At the PBEsol level, a neutral platinum vacancy in CuPt-type AgPt (32-atom host supercell) shows a density of states within about 0.4 eV of the Fermi level of 0.492 states/eV per atom.
At the PBEsol level, the (11-20) surface of Si3C (space group R3m) (5.1 Å film) shows a density of states within about 0.2 eV of the Fermi level of 0.379 states/eV per atom.